r2SCAN with HSE06 band edges predicts that the Bi(Ga) defect in Ca2BiGaO6 [P21/c] (μi fixed by the host's decomposition phases) (remark: further charges may be stable) has a defect formation energy at the valence band maximum (q = +1) of -1.04 eV.
r2SCAN with HSE06 band edges gives the W(i) defect in Lu2WO6 [P212121] (at the defect's most favorable μ limit) (remark: further charges may be stable; From another starting structure this defect rearranged the whole cell, so a lower form exists, its energies are upper limits, and its levels may be wrong) a defect formation energy at the valence band maximum (q = 0) of 4.32 eV.
r2SCAN with HSE06 band edges gives the C(O) defect in alpha-ZnP2O6 [C2/c] (8f site at (0.15, 0.26, 0.19), most favorable growth conditions for the defect) a defect formation energy at the valence band maximum (q = +4) of -2.99 eV, a defect formation energy at the valence band maximum (q = +3) of -1.46 eV and a defect formation energy at the valence band maximum (q = +2) of -0.48 eV.
r2SCAN with HSE06 band edges predicts that the Cl(O) defect in SrB2O4 [Pbcn] (8d (0.09, 0.24, 0.59), at the defect's most favourable chemical potentials) has a defect formation energy at the valence band maximum (q = +1) of -0.76 eV.
r2SCAN with HSE06 band edges gives the Sb(Ge) defect in SrAl2GeO6 [C2/c] (at the defect's most favorable μ limit) a defect formation energy at the valence band maximum (q = +1) of -1.43 eV, a defect formation energy at the valence band maximum (q = 0) of 1.42 eV and a defect formation energy at the valence band maximum (q = -1) of 4.85 eV.
r2SCAN with HSE06 band edges predicts that the N(O) defect in LaAuO [P4/nmm] (at the defect's most favorable μ limit) (remark: further charges may be stable; The perfect crystal gains by a distortion that a defect or a carrier set off in another calculation, so it is probably unstable at 0 K, and these numbers are for the undistorted form) has a defect formation energy at the valence band maximum (q = -1) of 1.17 eV.
r2SCAN+rVV10 with HSE06 band edges gives the Mn(Sn) defect in Sr2SnS4 [Ama2] (at the defect's most favorable μ limit) (remark: further charges may be stable) a defect formation energy at the valence band maximum (q = +3) of 0.65 eV, a defect formation energy at the valence band maximum (q = +2) of 0.08 eV, a defect formation energy at the valence band maximum (q = +1) of 0.03 eV and a defect formation energy at the valence band maximum (q = 0) of 1.39 eV.
r2SCAN+rVV10 with HSE06 band edges gives the Mn(Zn) defect in CdZnTe2 [I-42d] (at the defect's most favorable μ limit) a defect formation energy at the valence band maximum (q = +1) of 0.22 eV and a defect formation energy at the valence band maximum (q = 0) of 0.08 eV.